1. C6H16ClN (space group P31c, No. 159): r2SCAN+rVV10 mean Bader charge (C) 0.11 e, mean Bader charge (H) 0.07 e, mean Bader charge (N) -1.07 e, mean Bader charge (Cl) -0.78 e
2. LiRu2B2 (space group P4/mbm): r²SCAN mean Bader charge (Li) 0.83 e, mean Bader charge (Ru) -0.16 e, mean Bader charge (B) -0.25 e
3. C21H21NO (space group P1, No. 1): r2SCAN+rVV10 mean Bader charge (C) 0.07 e, mean Bader charge (H) 0.05 e, mean Bader charge (O) -1.22 e, mean Bader charge (N) -1.28 e
4. Pd7Zr3 (space group C2/m, No. 12): r²SCAN mean Bader charge (Zr) 1.72 e, mean Bader charge (Pd) -0.74 e
5. CaNbGe3 (space group P63/mmc): r²SCAN mean Bader charge (Ca) 1.42 e, mean Bader charge (Nb) 0.89 e, mean Bader charge (Ge) -0.77 e
6. Ni2ZnRb3F9 (space group P-3m1, No. 164): r2SCAN+U mean Bader charge (Rb) 0.90 e, mean Bader charge (Zn) 1.52 e, mean Bader charge (Ni) 1.49 e, mean Bader charge (F) -0.80 e
7. Ba2Pd2Bi (space group Immm): r2SCAN+rVV10 mean Bader charge (Ba) 1.20 e, mean Bader charge (Pd) -0.82 e, mean Bader charge (Bi) -0.75 e
8. Ca2AgOsO6 (space group R3): r²SCAN mean Bader charge (Ag) 0.77 e, mean Bader charge (Ca) 1.61 e, mean Bader charge (Os) 2.68 e, mean Bader charge (O) -1.11 e
9. Ti2In3FeO10 (space group P21, No. 4): r2SCAN+U mean Bader charge (Fe) 1.96 e, mean Bader charge (In) 1.96 e, mean Bader charge (Ti) 2.40 e, mean Bader charge (O) -1.27 e
10. C8H7BrN2 (space group P21/c, No. 14): r2SCAN+rVV10 mean Bader charge (C) 0.27 e, mean Bader charge (H) 0.08 e, mean Bader charge (N) -1.31 e, mean Bader charge (Br) -0.08 e
11. LuO(OH) (space group P21/m): r²SCAN mean Bader charge (Lu) 2.21 e, mean Bader charge (O) -1.39 e, mean Bader charge (H) 0.56 e
12. Sc2CuTlS4 (space group Cmcm, No. 63): r²SCAN mean Bader charge (Tl) 0.65 e, mean Bader charge (Cu) 0.48 e, mean Bader charge (Sc) 1.87 e, mean Bader charge (S) -1.22 e
13. Ni3Sc2Ca (space group P4/mmm, No. 123): r²SCAN mean Bader charge (Ca) 1.24 e, mean Bader charge (Sc) 1.46 e, mean Bader charge (Ni) -1.39 e
14. C14H15BrN2O (space group P-1, No. 2): r2SCAN+rVV10 mean Bader charge (C) 0.22 e, mean Bader charge (H) 0.04 e, mean Bader charge (O) -1.23 e, mean Bader charge (N) -1.28 e, mean Bader charge (Br) 0.00 e
15. K4PaPu3Te8 (space group R-3m): r2SCAN+rVV10 mean Bader charge (K) 0.79 e, mean Bader charge (Pa) 1.92 e, mean Bader charge (Pu) 1.56 e, mean Bader charge (Te) -1.22 e
16. CoCa3N3 (space group P63/m, No. 176): r²SCAN mean Bader charge (Ca) 1.44 e, mean Bader charge (Co) 0.73 e, mean Bader charge (N) -1.69 e
17. Ru3Y4Li (space group P4/mmm, No. 123): r²SCAN mean Bader charge (Li) 0.81 e, mean Bader charge (Y) 1.38 e, mean Bader charge (Ru) -2.11 e
18. Rb3AsO3 (space group P213, No. 198): r²SCAN mean Bader charge (Rb) 0.83 e, mean Bader charge (As) 1.55 e, mean Bader charge (O) -1.35 e
19. Zn2BaK2Se4 (space group C2/m, No. 12): r2SCAN+rVV10 mean Bader charge (K) 0.82 e, mean Bader charge (Ba) 1.42 e, mean Bader charge (Zn) 0.75 e, mean Bader charge (Se) -1.14 e
20. C30H34Co2N4O8 (space group P-1, No. 2): r2SCAN+rVV10 mean Bader charge (N) -1.31 e, mean Bader charge (H) 0.07 e, mean Bader charge (Co) 1.37 e, mean Bader charge (C) 0.34 e, mean Bader charge (O) -1.26 e
21. CaCoSe2O8 (space group R-3, No. 148): r2SCAN+U mean Bader charge (Ca) 1.72 e, mean Bader charge (Co) 1.51 e, mean Bader charge (Se) 2.93 e, mean Bader charge (O) -1.14 e
22. Ba5P2O2 (space group Ima2): r2SCAN+rVV10 mean Bader charge (Ba) 1.36 e, mean Bader charge (P) -1.92 e, mean Bader charge (O) -1.47 e
23. InRuNbMg (space group F-43m, No. 216): r²SCAN mean Bader charge (Mg) 1.56 e, mean Bader charge (Nb) 0.55 e, mean Bader charge (Ru) -1.68 e, mean Bader charge (In) -0.43 e
24. Cu6CaGe2 (space group P4/mmm, No. 123): r²SCAN mean Bader charge (Ca) 1.41 e, mean Bader charge (Cu) -0.06 e, mean Bader charge (Ge) -0.53 e
25. ZnPtPdMn (space group I-4m2, No. 119): r²SCAN mean Bader charge (Mn) 0.97 e, mean Bader charge (Pd) -0.46 e, mean Bader charge (Pt) -1.00 e, mean Bader charge (Zn) 0.49 e
26. La3SnSb (space group Cmmm): r2SCAN+rVV10 mean Bader charge (La) 1.14 e, mean Bader charge (Sn) -1.74 e, mean Bader charge (Sb) -1.69 e
27. TiCrBa2O6 (space group I4/mmm, No. 139): r2SCAN+U mean Bader charge (Ba) 1.57 e, mean Bader charge (Cr) 2.07 e, mean Bader charge (Ti) 2.34 e, mean Bader charge (O) -1.26 e
28. AuZrB (space group Cmcm, No. 63): r²SCAN mean Bader charge (Zr) 1.69 e, mean Bader charge (Au) -0.73 e, mean Bader charge (B) -0.96 e
29. Al3Ag3Mg (space group R-3, No. 148): r²SCAN mean Bader charge (Mg) 1.58 e, mean Bader charge (Ag) -1.54 e, mean Bader charge (Al) 1.02 e
30. RuTb7I12 (space group R-3, No. 148): r2SCAN+rVV10 mean Bader charge (Tb) 1.60 e, mean Bader charge (Ru) -2.82 e, mean Bader charge (I) -0.70 e
31. MnMgP (space group P4/nmm, No. 129): r²SCAN mean Bader charge (Mg) 1.62 e, mean Bader charge (Mn) 0.35 e, mean Bader charge (P) -1.97 e
32. MoLiS2 (space group P-1, No. 2): r²SCAN mean Bader charge (Li) 0.89 e, mean Bader charge (Mo) 1.24 e, mean Bader charge (S) -1.07 e